First-principles data

formula	space group	case	theory	result
K3Na2SnP3	Cmce	119Sn Mössbauer effect	r²SCAN+rVV10	Sn Mössbauer isomer shift with respect to CaSnO3 or SnO2 1.58 mm/s; quadrupole splitting ΔE_Q of Sn 0.66 mm/s; principal EFG component V_zz at the Sn site -7.30 ×10²¹ V/m²; asymmetry parameter of the electric field gradient at Sn 0.77
Mg3Bi	P63/mmc	-	r²SCAN	D(E_F) 0.40 per eV per atom
CsZnTiCl6	C2	-	r²SCAN+U+rVV10	mean Cs Bader volume 38.6 Å³; mean Zn Bader volume 10.2 Å³; mean Ti Bader volume 9.5 Å³; mean Cl Bader volume 30.7 Å³
YPd2Zn2	P21/m	-	r²SCAN	PDOS(E_F) of yttrium 4d orbitals per eV per atom of Y 0.89; PDOS(E_F) of palladium 4d orbitals per eV per atom of Pd 0.18; PDOS(E_F) of zinc 3d orbitals per eV per atom of Zn 0.007
HfZrPd6	P63/mmc	-	r²SCAN	D(E_F) 0.17 per eV per atom
ZnMn2SnO6	R3	-	r²SCAN+U	bulk-to-shear modulus ratio 2.70; longitudinal wave velocity 6.59 km/s; S-wave velocity V_S 3.28 km/s; Debye-averaged speed of sound 3.68 km/s; Θ_D 495 K; minimum lattice thermal conductivity κ_min 1.5 W/m·K
ScV3B8	P6/mmm	-	r²SCAN	enthalpy of formation -0.83 eV per atom
LaPdZnSi2	I-4m2	-	r²SCAN	enthalpy of formation -0.80 eV per atom
MgNi2F6	P-31m	-	r²SCAN+U	K_0 109 GPa
La2Rh3PtP4	P-4m2	-	r²SCAN	number of electrons in occupied 5d states per La atom 2.3; band center ε_5d − E_F of occupied La states -3.15 eV; number of electrons in occupied 4f states per La atom 0.2; band center ε_4f − E_F of occupied La states -2.19 eV; number of electrons in occupied 4d states per Rh atom 8.3; band center ε_4d − E_F of occupied Rh states -3.27 eV
NaUSn2S6	R3	-	r²SCAN+rVV10 shifted to the HSE06 gap	refractive index in the long-wavelength limit 3.09; electronic part of the relative permittivity (ε_el) 9.57; index of refraction n for 589 nm light 3.11; birefringence Δn at long wavelengths 0.110; birefringence at a wavelength of 589 nm 0.088; threshold energy for direct absorption of 1 per micrometer 1.13 eV
ZrNiAl-type ScRuSi	-	-	r²SCAN	intensity reflection coefficient at 450 nm 49 %; intensity reflection coefficient at 550 nm 48 %; intensity reflection coefficient at 633 nm 57 %; intensity reflection coefficient at 650 nm 58 %
MgAg2Ga	Fm-3m	-	r²SCAN	K_0 84 GPa
Y3Ag2Zn2	C2/m	-	r²SCAN	C_abs/V of a small sphere in water (400–700 nm) 23 μm²/μm³; C_abs/V of a small sphere in water (700–1350 nm) 6.1 μm²/μm³
Zr3Pt2In3	P-62m	-	r²SCAN	number of electrons in occupied 5p states per In atom 2.3; band center ε_5p − E_F of occupied In states -3.16 eV
Ta3Co5B2	P4/mbm	-	r²SCAN	shear modulus 140 GPa; Young's modulus 356 GPa; Poisson's ratio σ 0.27; mass per unit volume 12.4 g/cm3; modulus of hydrostatic compression 259 GPa; A_U 0.35
CaVGe3	P63/mmc	-	r²SCAN	V quadrupolar coupling magnitude 3.95 MHz; highest ν_NQR(V) 0.846 MHz; principal EFG component V_zz at the Ge site 3.40 ×10²¹ V/m²; asymmetry parameter of the electric field gradient at Ge 0.08; Ge quadrupolar coupling magnitude 16.1 MHz; highest ν_NQR(Ge) 2.68 MHz
Na2LaAcS4	P2/m	-	r²SCAN+rVV10 shifted to the HSE06 gap	refractive index at 589 nm normal to the bc plane 2.22; refractive index for 589 nm light polarised parallel to the b-axis 2.34; refractive index at 589 nm for light polarized along c 2.34
Y8SbAs3Te4	R-3m	-	r²SCAN+rVV10	As quadrupolar coupling magnitude 6.20 MHz; highest ν_NQR(As) 3.51 MHz
Zr6Co5Ru	Cmmm	99Ru Mössbauer effect	r²SCAN	Ru Mössbauer isomer shift with respect to ruthenium metal 0.19 mm/s; Ru quadrupole coupling constant -0.08 mm/s; principal EFG component V_zz at the Ru site -1.06 ×10²¹ V/m²; asymmetry parameter of the electric field gradient at Ru 0.00
CaAl9ZrO15(BO3)	P63/m	-	r²SCAN	linear pressure coefficient of E_g 19.5 meV/GPa; calculated change in band gap per unit volumetric strain -4.26 eV; modulus of hydrostatic compression 218 GPa
Hg2MnF8	C2/m	-	r²SCAN+U shifted to the HSE06 gap	refractive index for 589 nm light polarised parallel to the b-axis 1.77; index of refraction at 589 nm for light polarized 46° from the c-axis 1.83; refractive index n at 27° from [100] (λ = 589 nm) 1.89
LaRhAs2	R-3m	-	r²SCAN	PDOS(E_F) of lanthanum 5d orbitals per eV per atom of La 0.050; PDOS(E_F) of lanthanum 4f orbitals per eV per atom of La 0.007; PDOS(E_F) of rhodium 4d orbitals per eV per atom of Rh 0.058; PDOS(E_F) of arsenic 4s orbitals per eV per atom of As 0.006; PDOS(E_F) of arsenic 4p orbitals per eV per atom of As 0.023
Cs3Au2Br	P4/mmm	-	r²SCAN shifted to the HSE06 gap	refractive index in the long-wavelength limit 2.17; electronic part of the relative permittivity (ε_el) 4.72; index of refraction n for 589 nm light 2.40; birefringence Δn at long wavelengths 0.036; birefringence at a wavelength of 589 nm 0.103; threshold energy for direct absorption of 1 per micrometer 2.60 eV